Calculations on Na₂Nb₂Se₃Te (P3m1) with PBEsol yield a formation energy of -0.94 eV per atom.